formula; symmetry; system; functional; remark; result
α-quartz germanium dioxide; P3121, no. 152; O vacancy adjacent to a Hf atom occupying a Ge lattice site, charge +1, spin 1/2, about C1 symmetry, nucleus: Ge with 4 O at 1.73 to 1.75 Å, 3.19 Å from the atom with the most spin; DD-PBE0 on HSE06 geometries; "this charge is never the stable one; the isotropic part lacks core polarization"; "isotropic ⁷³Ge hyperfine coupling a -22.8 MHz; axial ⁷³Ge hyperfine coupling b (A∥ = a + 2b) -1.13 MHz"
indium zinc oxide (amorphous, 2 In per 1 Zn); -; "O atom (bonded to 3 In and 1 Zn; 3.54 Å from the defect) at interstitial H (charge -1; as a hydroxyl; nearest metals Zn at 2.4 Å, Zn at 2.5 Å, In at 2.7 Å, In at 2.8 Å and In at 3.0 Å)"; HSE06 on r2SCAN geometries; "such values missed their lab check; a learned potential made the glass; metals trap two of the electrons, and in HSE06 such forms are almost never as stable as charge +1; includes a lasting rearrangement of the glass"; quadrupole coupling C_Q of ¹⁷O -2.54 MHz
O vacancy plus added NH near the interface between amorphous HfO2 and the amorphous InGaZn4O7 beneath it; -; d_int = 0.2 Å (in a-HfO2, from interface #1); r2SCAN; "one site in one model; the defect moves or rebonds away from this site; a lower structure may be missing; the passivant doesn't stay bonded at the defect; a nearby site is lower; a lower state of another sort isn't counted; includes a wider rearrangement of the stack; not checked against measurements"; binding energy (positive if bound) relative to a free NH radical (Fermi level at the VBM of amorphous InGaZn4O7) 3.04 eV
Si(OEt)4 adsorbed on bare GaAs(110); -; not dissociated, surface concentration 0.74E14 cm-2; rev-vdW-DF2//r2SCAN+rVV10; the same calculation in r2SCAN+rVV10 missed its lab check; adsorption energy (negative if bound) -0.98 eV
amorphous In-Ga-Zn-O (In:Ga:Zn = 3:2:1); -; O atom (neighbours Ga at 1.85 Å (which has 4 O), Ga at 1.93 Å (5 O), In at 2.17 Å (6 O)), no defects, quench #7, broadening = 1 eV, energy calibrated to expt. ZnO peak; r2SCAN with a full core hole; "not checked against measurements; a learned potential made the glass"; "peak cross-section of the O K-edge absorption (1st of 3 peaks) 1.19 Mb; peak cross-section of the O K-edge absorption (2nd of 3 peaks) 1.04 Mb; peak cross-section of the O K-edge absorption (3rd of 3 peaks) 0.64 Mb"
an S vacancy with added 2 H near the interface of amorphous SiO2 on monolayer MoS2; -; 1.5 Å into the monolayer MoS2 from interface 1; HSE06+D3(BJ); one site in one model; net spin moment (charge state +2) 0.00 μB
shorted Hf0.5Zr0.5O2-based FeCAP (Pca21 phase, (111) orientation) with Ir(111) electrodes; -; 6 cation planes thick, ordered alloy, fcc Ir strained to fit the film, abrupt single-domain model, polarization counted from cubic fluorite, with 1/2 O added and 1/2 H added for each outermost cation at its top interface, polarized away from the top interface, planes counted from the interface that the polarization points away from; r2SCAN+rVV10; not checked against measurements; "out-of-plane polar cation-anion offset in cation plane 1 0.17 Å; out-of-plane polar cation-anion offset in cation plane 2 0.15 Å; out-of-plane polar cation-anion offset in cation plane 3 0.16 Å; out-of-plane polar cation-anion offset in cation plane 4 0.16 Å; out-of-plane polar cation-anion offset in cation plane 5 0.15 Å; out-of-plane polar cation-anion offset in cation plane 6 0.22 Å"
AlN(10-10) with OH and H coadsorbed one per site on all first-layer Al and N atoms respectively; -; band of the O-H stretch of weakly hydrogen-bonded OH bonded to Al (one mode per cell) at the reacting site after the step O-H* + Hf(NMe2)4 → O-Hf(NMe2)3* + HNMe2, simulation cell of 0.9 nm²; r2SCAN+rVV10; the product may have lower forms; "mean length of the stretching bonds 0.962 Å; hydrogen-bond length from H to C 2.59 Å"
m-zirconia; -; Se atom occupying an O lattice site, O site, CN = 3 (Zr), d_avg = 2.09 Å, M = 0 μB (q = 0), 1 μB (q = -1); HISS; -; "mass-weighted displacement ΔQ between the charge states (0/-1) 1.82 amu^½ Å; largest displacement of an atom between the charge states (0/-1) 0.18 Å"
aqueous-phase Si–O bond cleavage of Si(NH2)2(OH)–OSiH3 (silicon oxynitride cluster) by HF alongside HCl; -; 3 additional explicit water molecules, 1 M preassociated etchant, associative pathway; ωB97M-V/SMD//B3LYP-D4; this method missed its lab check; "Gibbs energy of the reactant complex relative to the separated reactants (25 °C) -23.6 kJ/mol; Gibbs energy of the first transition state relative to the separated reactants (Si-F forms and H transfer, 25 °C) -12.6 kJ/mol; Gibbs energy of the first intermediate relative to the separated reactants (adduct, 25 °C) -61.5 kJ/mol; Gibbs energy of the second intermediate relative to the separated reactants (adduct, 25 °C) -47.4 kJ/mol; Gibbs energy of the third transition state relative to the separated reactants (3 H transfers, 25 °C) -45.4 kJ/mol; Gibbs energy of the third intermediate relative to the separated reactants (adduct, 25 °C) -108.4 kJ/mol"
cod(ads) → cyclo[CCH2CH2CHCHCH2CH2CH](ads) + H(ads) on Ir(100); -; cod: 1,5-cyclooctadiene; RPBE//rev-vdW-DF2; -; "activation barrier from the adsorbed reactant 0.60 eV; energy of the transition state relative to the gas-phase reactant -0.22 eV"
beta-gallium oxide; C2/m, no. 12; Fe atom occupying a Ga lattice site adjacent to a F atom occupying an O lattice site, charge +1, spin 5/2, on the O site with 3 Ga at a mean 1.91 Å and the Ga site with 6 O at a mean 2.00 Å, about C1 symmetry, nucleus: O with 2 Ga at 1.84 to 1.85 Å and 1 Fe at 1.93 Å, 1.93 Å from the atom with the most spin; PBEsol on HSE06 geometries; -; "isotropic ¹⁷O hyperfine coupling a -15.7 MHz; axial ¹⁷O hyperfine coupling b (A∥ = a + 2b) 2.09 MHz; quadrupole coupling eQVzz/h of ¹⁷O 5.11 MHz; net spin on the atom (in its Voronoi cell) 0.170 electrons"
near-interface C vacancy at nitrided SiO2 on the polar faces of 4H-SiC; -; 3.2 Å into the 4H-SiC from interface 2, the C face, (000-1), of 4H-SiC against nitrided SiO2, at a site bonded to 4 Si; r2SCAN; "one site in one model; includes a wider rearrangement of the stack; the carrier is trapped on other atoms nearby; involves a charge that breaks a bond of the interface's own; not converged with the cell's size; the same calculation in HSE06 missed its lab check"; effective correlation energy U (charge +1) 0.39 eV
reaction cyclo[CCH2CHCHCHCHCH2CH]* → cyclo[CCCH2CHCHCHCHCH2]* + H* on Al/Cu-terminated θ-CuAl2(101); -; -; optB88-vdW//rev-vdW-DF2; "the same calculation in rev-vdW-DF2 missed its lab check; the surface itself rearranges"; activation barrier from the adsorbed reactant 1.40 eV
molybdenum monocarbide; P-6m2, no. 187; (10-10) face, WC-type, stepped cut, slab 17.7 Å, a × b = 5.64 × 5.82 Å, one face, C 0.17 Å deeper than the outermost atom; r2SCAN; -; "Bader charge -1.02 e; shortest C-Mo distance 2.054 Å"
reaction Ti(CH3)2Cp2(g) + SiH3CH3(g) → TiSi(s) + 16/7 CpH(g) + H2(g) + 11/7 CH4(g); -; -; ωB97M-V with measured sublimation enthalpies and rev-vdW-DF2's formation energy of the solid; this method missed its lab check; reaction enthalpy at 298 K -0.19 eV